crystal  method  remark  energy change of the surface reaction, each species adsorbed on its own [eV]
NH2NH* → NH2* + NH* on Rh(100)  RPBE//rev-vdW-DF2  not checked against measurements  -1.56
the reaction CHCHCCHC* → CHCHCCC* + H* on Al/Cu-terminated η2-CuAl(001) (axes b < c < a)  r2SCAN+rVV10//rev-vdW-DF2  not checked against measurements  0.51